DFT results

monoclinic HfO2 in #14, substitutional Al on the Hf site (Al_Hf) by r²SCAN => net atomic charge of Al from Bader analysis, defect charge state +1 2.60 e, net atomic charge of Al from Bader analysis, defect charge state -1 2.59 e
gaseous BF2Cl, name: chlorodifluoroborane by r²SCAN-D4//ωB97X-D3(BJ) => adiabatic IE 12.36 eV
Ru in #194, diffusion of interstitial H, rate-limiting transition state for 3D diffusion, H adjacent to 3 Ru by r²SCAN => d_min(H-Ru) 1.66 Å, H offset from the nearest ideal Ru position 1.53 Å, jump length λ of the hydrogen atom 1.68 Å
pristine TiN(100), tetrakis(dimethylamido)molybdenum adsorbed, 1.16 nm² supercell, gas pressure 10 Pa by transition-state theory on optB88-vdW//r²SCAN+rVV10 (remark: not checked against measurements; crowded by its periodic images) => log₁₀ of the equilibrium fractional surface coverage of the undissociated molecule at 250 °C, reactions excluded 0.0
solution-phase reaction H2O2 + Ge(SiH3)3(SiH2OH) → H2O + Ge(SiH3)3(OSiH2OH) (solvent: water), pure water as a continuum only, non-dissociated solutes at 1 mol/L by r²SCAN-D4/SMD//B3LYP-D4 (remark: checked against only a few measurements) => change in Gibbs energy on reaction at 25 °C -422.9 kJ/mol
EtSH adsorbed on hydroxylated hexagonal La2O3(0001), with 10.0 OH per nm², 0.83 intact molecules per nm² by r²SCAN+rVV10 (remark: one of several forms of this termination; the surface is metastable, as it has a lower form; at best metastable, as a reacted form is lower in r2SCAN+rVV10) => distortion energy of the surface on adsorption 0.10 eV, adsorbate distortion energy 0.03 eV, interaction energy of the strained adsorbate and surface in the distortion/interaction analysis -0.76 eV, nonlocal dispersion contribution to the adsorption energy -0.29 eV
WHO2Cl adsorbed on W(110) by r²SCAN+rVV10//rev-vdW-DF2 (remark: the same calculation in rev-vdW-DF2 missed its lab check; some starts fell apart, so it may be short-lived) => formation energy (reference phases: W(s), HCl(g), H2O(g), H2(g)) -4.05 eV
clean Si(001)-2×1, band of the antisymmetric Si-Cl stretch of Cl bonded to Si (one mode per cell) at the reacting site after the step SiH2Cl2(g) → SiHCl2* + H* (at the two atoms of one dimer (bare Si and bare Si)), 2.4 nm² cell by r²SCAN+rVV10 (remark: the product may have lower forms) => ν̃_harm 565 1/cm
Si-terminated fluorite NiSi2(111) under a thin melt-quenched Si3N4 layer, layer of 51 atoms per nm², mean of 2 samples, cut with its top layer 0.78 Å above the next (Ni) layer, 151 Å² surface cell by LAK + Boltzmann transport (remark: the same calculation in r2SCAN missed its lab check on pure metals; a learned potential made the layer) => 1 - p (0 for a specular surface) 0.747, resistivity size-effect coefficient per surface, Δρ × t, thick-film limit 23.41 μΩ cm nm
SiMe4 adsorbed on bare RuAl(110), 1.00 intact molecules per nm² by r²SCAN+rVV10 (remark: this method missed its lab check) => ΔE_ads (negative means binding) -0.71 eV
polar orthorhombic (Pca21) ZrO2 with Si on 6.25% of the cation sites, clamped to the polar phase's (111) plane at +1% biaxial strain, in its own lowest orientation, one quasi-random Zr30Si2O64 cell by LDA (remark: not checked against measurements; the best-oriented polar phase is strongly distorted) => smallest pseudocubic lattice constant 5.017 Å, intermediate pseudocubic lattice parameter 5.028 Å, longest cell edge in the pseudocubic setting 5.236 Å
surface reaction CHNH_ads → CH_ads + NH_ads over Mo(111) by r²SCAN+rVV10//rev-vdW-DF2 (remark: not checked against measurements) => ΔrE for separately adsorbed species -0.90 eV
NH2 adsorbed on Ge(100)-(2×1), with one H on each dimer atom, coverage 0.78 per nm², intact by rev-vdW-DF2//r²SCAN+rVV10 (remark: not checked against measurements; at best metastable, as a reacted form is lower in r2SCAN+rVV10; a bond of the surface opens) => ΔE_ads (negative means binding) -1.40 eV
phosphosilicate glass (PSG) with P:Si = 1:8 (Si32P4O74 model), one N2 molecule by transition-state theory on r²SCAN on r²SCAN+rVV10 geometries (remark: not checked against measurements; the glass is a bond-switching model; uncertain by an order of magnitude or more; a real film may be far more permeable) => log10 of the permeability coefficient in mol/(m·s·Pa) at infinite dilution and 25 °C, median over 5 simulation cells -34.2, log10 of the permeability coefficient in mol/(m·s·Pa) at infinite dilution and 200 °C, median over 5 simulation cells -27.2, log10 of the permeability coefficient in mol/(m·s·Pa) at infinite dilution and 400 °C, median over 5 simulation cells -23.6, log10 of the permeability coefficient in mol/(m·s·Pa) at infinite dilution and 900 °C, median over 5 simulation cells -19.8
the gas-phase reaction BiH2(iPr) → BiH + C3H8 by PBE0-D3(BJ) (remark: not checked against measurements; the products need a change of spin) => single-step enthalpy barrier at 298 K 139.1 kJ/mol, single-step entropy of the transition state relative to the reactants at 298 K and 1 bar 1 J/(mol K)
zincblende Ga0.75Sc0.25N with 16.7% Y cation substitution, fully relaxed Ga28Sc12Y8N48 supercell, one special quasi-random structure by PBEsol (remark: not checked against measurements) => a-axis length 4.704 Å
amorphous InGaZnO_x (In/Ga/Zn molar ratio 2/2/1), O atom (bonded to 1 In and 2 Ga at 1.84 to 2.19 Å), quenched structure 5, no defects by HSE06 on r²SCAN geometries (remark: such values missed their lab check; a learned potential made the glass) => NQCC C_Q for ¹⁷O 5.65 MHz
ZrO2 in the polar orthorhombic (Pca2₁) phase with anion-site N (3.12%) and compensating vacancies on 1.56% of the O sites, relaxed lattice, Zr32O61N2 simulation cell by r²SCAN+rVV10 => cell volume divided by the number of cation sites 34.02 Å³, average anion off-centring along the polar direction, relative to the fluorite sites 0.273 Å
fluorinated (111)-oriented slab of bixbyite Y2O3 with 3.1 × 10¹⁴ fluorine atoms per cm², reaction Y* + 3 F* + 3 SiCl4(g) → Y vacancy + YCl3(g) + 3 SiFCl3(g) at a top Y atom (originally bonded to 3 O and 3 F), surface area of 1.94 nm² per cell by rev-vdW-DF2//r²SCAN+rVV10 (remark: r2SCAN+rVV10 missed its lab check on which materials etch) => energy of the overall reaction per atom removed 6.72 eV
amorphous InGaZnO_x (In/Ga/Zn molar ratio 4/1/1), O atom (of a hydroxyl; neighbours Zn at 1.99 Å (which has 5 O), Ga at 2.07 Å (5 O), In at 2.24 Å (6 O); H at 1.025 Å; 1.03 Å from the defect) at interstitial H (charge +1; as a hydroxyl; nearest metals Zn at 2.3 Å, In at 2.6 Å, Ga at 2.7 Å, In at 2.7 Å and In at 2.9 Å), broadening of 1 eV, energy axis shifted so the ZnO peak matches experiment by r²SCAN with a full core hole (remark: not checked against measurements; a learned potential made the glass; includes a lasting rearrangement of the glass) => O K-edge absorption intensity at the top of peak 1 of 2 (as a cross section) 0.63 Mb, O K-edge absorption cross section at the 2nd of 2 peaks 1.29 Mb
the aqueous cleavage of the Si-Ge bond of Si(OSiH3)2(GeH3)-GeH3 (a cluster model of SiGe under its native oxide) by HF2⁻, 3 further explicit waters, etchant at 1 mol/L, associative path by r²SCAN-D4/SMD//B3LYP-D4 (remark: this method missed its lab check; ωB97M-V's barriers for Ge and SiGe are far above those from measured etch rates) => Δ‡G at 25 °C (greatest increase from the reactants or any preceding local minimum) 42.9 kJ/mol, log10 of the pseudo-first-order Eyring rate constant per bond in s⁻¹ at 25 °C and 1 mol/L etchant 5.3
amorphous indium gallium oxide with an atomic In:Ga ratio of 3:1, O atom (of a hydroxyl; neighbours In at 2.18 Å (which has 6 O), In at 2.21 Å (5 O), In at 2.24 Å (6 O); H at 0.988 Å; 0.99 Å from the defect) at interstitial H (charge +1; as a hydroxyl; nearest metals In at 2.5 Å, In at 2.6 Å, In at 2.8 Å, In at 2.9 Å and In at 2.9 Å), broadening of 1 eV, energy axis shifted so the ZnO peak matches experiment by r²SCAN with a full core hole (remark: not checked against measurements; a learned potential made the glass) => O K-edge absorption intensity at the top of peak 1 of 2 (as a cross section) 1.10 Mb, O K-edge absorption cross section at the 2nd of 2 peaks 1.14 Mb
monoclinic ZrO2(-111), hydroxylated (4.5 bridging OH per nm²), tricarbonyl(trimethylenemethane)ruthenium adsorbed on a full inhibitor layer of aniline (bound by aniline + OH* → C6H6N* + H2O; 2.3 per nm²), less one molecule per cell,, A = 1.33 nm² per cell by ωB97M-V//r²SCAN+rVV10 (remark: not checked against measurements) => adsorption energy for molecular (undissociated) adsorption, negative if favourable -1.07 eV
amorphous SiO2 film surface with an areal OH density of 4.1/nm², reaction O-H* + Ru(dmpd)2 → O-Ru(dmpd)* + Hdmpd (Ru(dmpd)2 = bis(2,4-dimethylpentadienyl)ruthenium) at a full inhibitor layer of bis(dimethylamino)dimethylsilane (bound by SiMe2(NMe2)2 + H* → SiC4H12N* + C2H7N; 2.1 per nm²), 1.45 nm² supercell, gas pressure 10 Pa by transition-state theory on rev-vdW-DF2//r²SCAN+rVV10 (remark: not checked against measurements; one patch of a glass that a learned potential made; the separated products may be too high; the slab has a lower form; with estimated vibrations) => activation energy from the local Arrhenius slope for gaseous product desorption at 250 °C 0.71 eV, log10 k in s⁻¹ for the product desorption step at 250 °C 12.8
gas-phase dissociative ionization e⁻ + MgCl(NEt2) → MgCl + NEt2⁺ (rearranged) + 2 e⁻ by PBE0-D3(BJ)//ωB97X-D3(BJ) (remark: not checked against measurements) => reaction threshold energy from thermochemistry at 0 K 7.99 eV
gas-phase ion-pair formation e⁻ + Sb(NMe2)2 → Sb(NMe2)⁺ + NMe2⁻ + e⁻ by r²SCAN-D4//ωB97X-D3(BJ) (remark: not checked against measurements) => reaction threshold energy from thermochemistry at 0 K 8.32 eV
slab model of the tetragonal Hf0.5Zr0.5O2 (101) surface (P42/nmc, free-standing, 2 cation layers), planes indexed in a 3.6 × 3.6 × 5.2 Å lattice, alternating hafnium and zirconium planes, 2 F replacing oxygen at each of 4 site(s) per 45 Å² per face by HSE06 on r²SCAN+rVV10 geometries (remark: not checked against measurements; the film left that phase as it relaxed, and what it became depends on the search; the phase may yet survive in DFT) => excess energy normalised to surface area, averaged over both sides, taking the crystal and free HF and H2O at 0 K as zero -1.162 J/m2, energy above the monoclinic bulk (space group P21/c), with HF and H2O referenced to the free molecules at 0 K -692.6 meV per cation, substitution energy per O replaced with 2 F, relative to the clean slab, with HF as reactant and H2O as by-product (negative if exothermic) -1.606 eV, absolute difference in E_vac between the top and bottom surfaces 0.00 eV
Cl loss from SiClOCH(CH2N(CH3)2)(CH3)* to give SiOCH(CH2N(CH3)2)(CH3)* + Cl* on the Ni/Si-terminated (111) facet of NiSi by harmonic transition-state theory on optB88-vdW//rev-vdW-DF2 (remark: the same calculation in rev-vdW-DF2 missed its lab check on barriers) => log₁₀ of the forward rate constant kf (s⁻¹) at 200 °C 7.1, log₁₀ of the forward rate constant kf (s⁻¹) at 300 °C 8.1, log₁₀ of the forward rate constant kf (s⁻¹) at 400 °C 8.8, log10 of the site-normalized backward rate constant in s⁻¹ at unit coverages, 300 °C 2.9
an extra Ca atom in amorphous SiOₓ with x = 1.5, charge 0, mean over cells' lowest sites by PBEsol on r²SCAN geometries (remark: not checked against measurements; the glass is a bond-switching model; charge or spin leaves the guest in some cells; the glass settled further in some cells) => formation energy in the Ca-rich limit (bulk Ca reference) -0.35 eV, solution energy relative to an isolated Ca atom -2.46 eV
bare Cu(111), tricarbonyl(trimethylenemethane)ruthenium adsorbed on a full inhibitor layer of acetylacetone (enol) (bound by Hacac → C5H7O2* + ½ H2; 2.7 per nm²), 1.48 nm² cell by transition-state theory on optB88-vdW//r²SCAN+rVV10 (remark: not checked against measurements; it binds more strongly between the inhibitors; rates may be too high at low temperature; with estimated vibrations) => common logarithm of k_des in s⁻¹ for the molecularly adsorbed species leaving intact at 150 °C 12.9
Sb adatom on free-standing monolayer 2H-MoTe2 by rev-vdW-DF2 (remark: not checked against measurements) => E_form of the neutral state, Sb-rich limit (μ_Sb = bulk Sb) 2.35 eV
amorphous InGaZnO4, O atom (neighbours Ga at 1.81 Å (which has 4 O), Zn at 1.86 Å (3 O), Zn at 2.03 Å (4 O); 3.14 Å from the defect) at an O vacancy (charge 0; the missing O was bonded to 1 In, 1 Ga and 1 Zn; nearest metals In at 1.6 Å, Ga at 1.7 Å, Zn at 2.2 Å, Zn at 3.0 Å and Ga at 3.6 Å) by LAK ΔSCF on r²SCAN geometries (remark: not checked against measurements; a learned potential made the glass) => O 1s binding energy relative to the average for oxygen in the defect-free film -0.22 eV